TaTiC (space group #8), fixed TaVC cell | PBEsol+DMFT | largest lasting moment of a d shell in the paramagnet 0.110 μB | largest instantaneous moment of a d shell 1.564 μB | mass enhancement of the quasiparticles 1.081
Ba2CdO3 (space group Immm) | DFT-PBEsol (remark: doubtful: two programs disagree under PBEsol) | formation energy -2.07 eV/atom
Ga4C3 (space group #166) | DFT-r2SCAN (remark: without LO-TO splitting) | highest zone-center phonon 684 cm-1
Ru (ruthenium metal), -1.5% strain applied along the [11-20] axis | DFT-PBEsol (remark: doubtful) | energy relative to the unstrained cell 5.186 meV/atom